- Y$_2$PI$_2$(0001) surface in R$\bar{3}$m, #166: r2SCAN+D4 E$_{vac}$ − E$_F$ 3.94 eV
- NaNi4As3 in P4/mmm, (001) surface, no spin: r2SCAN E$_{vac}$ − E$_F$ 2.94 eV
- MgZrGa$_2$(311) surface in P4/mmm, #123: r2SCAN E$_{vac}$ − E$_F$ 3.63 eV
- NiGeSb(010) surface in Pbca, #61, treated as non-magnetic: r2SCAN E$_{vac}$ − E$_F$ 4.56 eV
- Ta4NbGe3 in I4/mcm, (310) surface: r2SCAN E$_{vac}$ − E$_F$ 4.16 eV
- MgPdAl(211) surface in Imma, #74: r2SCAN E$_{vac}$ − E$_F$ 4.25 eV
- LaPd$_2$Ga(100) surface in Pnma, #62: r2SCAN E$_{vac}$ − E$_F$ 2.58 eV
- Y$_4$GeS$_3$(01$\bar{1}$5) surface in R$\bar{3}$m, #166: r2SCAN+rVV10 E$_{vac}$ − E$_F$ 3.29 eV
- full-Heusler ScNi$_2$In(331) surface, treated as non-magnetic: r2SCAN E$_{vac}$ − E$_F$ 3.70 eV
- Co$_3$B(111) surface in Pnma, #62: r2SCAN E$_{vac}$ − E$_F$ 4.53 eV
- Mn$_2$Fe$_3$Ga$_3$(112) surface in Pmmm, #47: r2SCAN E$_{vac}$ − E$_F$ 4.58 eV
- Mn2Fe3Al4 in C2/m, (13-2) surface: r2SCAN E$_{vac}$ − E$_F$ 4.60 eV
- ScPd$_2$In$_4$(112) surface in P4/mmm, #123: r2SCAN E$_{vac}$ − E$_F$ 4.18 eV
- Ba$_6$Pd$_2$Ag(10$\bar{1}$1) surface in P$\bar{3}$1m, #162: r2SCAN E$_{vac}$ − E$_F$ 2.29 eV
- Ti$_2$NiAl$_3$(11$\bar{2}$0) surface in P6$_3$/mmc, #194: r2SCAN E$_{vac}$ − E$_F$ 4.11 eV
- Ni$_5$InAl$_2$(114) surface in I4/mmm, #139, treated as non-magnetic: r2SCAN E$_{vac}$ − E$_F$ 4.76 eV
- Ti$_4$VN$_4$(001) surface in I4/m, #87: r2SCAN E$_{vac}$ − E$_F$ 2.99 eV
- Sc$_5$Ga$_3$(102) surface in I4/mcm, #140: r2SCAN+rVV10 E$_{vac}$ − E$_F$ 3.84 eV
- YAgBi$_2$(112) surface in P4/nmm, #129: r2SCAN+rVV10 E$_{vac}$ − E$_F$ 4.31 eV
- LaPdSn in P63/mmc, (10-12) surface: r2SCAN E$_{vac}$ − E$_F$ 3.32 eV
- Ti$_2$CuIn(110) surface in P4/mmm, #123: r2SCAN+rVV10 E$_{vac}$ − E$_F$ 4.05 eV
- Fe$_5$Al$_4$(411) surface in I4/mmm, #139: r2SCAN E$_{vac}$ − E$_F$ 4.53 eV
- A15 Mo$_3$Ge(221) surface: r2SCAN E$_{vac}$ − E$_F$ 4.17 eV
- SrNi$_2$As$_2$(105) surface in I4/mmm, #139, treated as non-magnetic: r2SCAN+rVV10 E$_{vac}$ − E$_F$ 3.21 eV
- Hf$_3$Sn$_2$(221) surface in P4/mbm, #127: r2SCAN E$_{vac}$ − E$_F$ 4.19 eV
- UB$_4$(211) surface in P4/mbm, #127: r2SCAN E$_{vac}$ − E$_F$ 4.12 eV [experiment: UB4 (P4/mbm): work function = 3.4 eV (thermionic emission)]
- Ta$_2$Nb$_5$W$_5$(31$\bar{3}$) surface in C2/m, #12: r2SCAN E$_{vac}$ − E$_F$ 4.67 eV
- Hf$_3$Si(001) surface in P4$_2$/n, #86: r2SCAN E$_{vac}$ − E$_F$ 3.95 eV
- Fe$_3$Co(111) surface in P4/mmm, #123: r2SCAN E$_{vac}$ − E$_F$ 4.92 eV
- LaNi$_2$Si$_2$(103) surface in I4/mmm, #139, treated as non-magnetic: r2SCAN E$_{vac}$ − E$_F$ 3.61 eV
- Cu$_2$Zn(01$\bar{1}$2) surface in P$\bar{3}$m1, #164: r2SCAN+rVV10 E$_{vac}$ − E$_F$ 4.61 eV
- Y2IrGe in P21/m, (20-1) surface: r2SCAN E$_{vac}$ − E$_F$ 3.20 eV